Computed values

Formula  Symmetry  System  Functional  Remark  Result
CdZn4S2Se3(11-20) surface  R3m, rhombohedral  thickness t = 4.0 Å  PBEsol  -  calculated band gap 2.4 eV
uranium trisilicide  Pm-3m, cubic  Lu substitutional on U, 1 out of 8  TM  -  substitution energy E_sub 0.6 eV
SrCa5Mg4  P4/mmm, tetragonal  -  PBEsol  -  DOS near EF (about ±0.4 eV) 0.967 states/eV per atom
TiMo2CrC4  Pmm2, orthorhombic  -  PBEsol  -  DOS near EF (about ±0.4 eV) 0.580 states/eV per atom; spin polarization near the Fermi level -1.69 %; largest on-site spin moment 0.156 μB
La2Cr2CSi2(100) surface  I4/mmm, tetragonal  thickness t = 4.0 Å  HSE06  -  largest on-site spin moment 3.247 μB
V2Ni10AsP  I4/mmm, tetragonal  -  LDA  -  formation energy from the elements -0.3 eV atom⁻¹
Y2TeSe  R3m, rhombohedral  Cl substitutional on Se, 1 out of 7  MS-B86bl  -  DOS near EF (about ±0.4 eV) 0.464 states/eV per atom
Cs4RuO4  I4/m, tetragonal  -  PBEsol  not the ground state; without LO-TO splitting  highest phonon wavenumber at q = 0 (without LO–TO splitting) 668 1/cm
Rb2ZrCl4Br2(010) surface  C2/m, monoclinic  thickness t = 14.5 Å  HSE06  -  surface energy per unit area 0.1 J m-2
TiTaW2  P-3m1  neutral Ti-on-W antisite (next to 4 Ta, 3 Ti and 1 W), 36-atom cell  HSE06  -  DOS near EF (about ±0.4 eV) 0.805 states/eV per atom
WFePt2(110) surface  P4/mmm, tetragonal  thickness t = 3.8 Å  PBEsol+DMFT  -  highest long-lived on-site d-electron moment in the paramagnetic (PM) phase 2.862 μB; max. instantaneous d moment 2.970 μB
Sr5MgIn4(110) surface  P4/mmm, tetragonal  thickness t = 11.4 Å  HSE06  -  work function Φ 2.9 eV
SrLaZn2Si2(11-20) surface  P-3m1, trigonal  thickness t = 4.2 Å  HISS  doubtful: it includes the strain energy of another functional's geometry  surface energy per unit area 1.1 J m-2
SnPtO4  P2/m, monoclinic  Sb substitutional on Sn, 1 out of 4  r²SCAN  -  lattice constant a 4.666 angstrom; length of lattice vector b 3.199 angstrom; c-axis length 4.665 angstrom; avg. dopant–NN distance (6 neighbors) 2.022 angstrom; relative change in mean atomic volume 0.987 %
Al7As6Sb  R3m, rhombohedral  neutral As monovacancy (site 5 of 6), 42 atoms per supercell  r²SCAN  -  average outward relaxation of the first-neighbor shell around the defect -0.255 angstrom; maximum host-atom displacement 0.525 angstrom
strontium dialuminate  C2/c, monoclinic  Zr substitutional on Al (site 1 of 2), 1 out of 8  r²SCAN  -  substitution energy E_sub 1.4 eV